DFT-PBEsol run on TiN (space group Fm-3m), open step along [11-2] on the Ti-ended (111) surface, unreconstructed, one layer high, from the vicinal (153) surface with terraces 4.5 Å wide, lowest-energy edge termination in PBEsol at midway chemical potentials, whose least coordinated atom is Ti with 3 neighbours, with 1 more N atom per period than the crystal and its terraces would have finished: drop in ledge energy per repeat length on geometry optimization = 645 meV, total coordination deficit per step period relative to the terraces (r_cut = 2.53 Å) = 0.00, unit cell length along the step edge = 5.16 Å, height of the surface step = 2.43 Å